With vdW-DF2, we obtain for Zn substituting for Al in Al6Ge5 [R-3c] (1 in 24) a calculated widest DOS gap near the Fermi level E_F of 0.441 eV and a calculated energy gap between occupied and unoccupied states of 0.000 eV.
Calculations on VTiGe(001) surface [#139] (6.9 Å film) with HSE06 yield a calculated electronic band gap of 0.0 eV.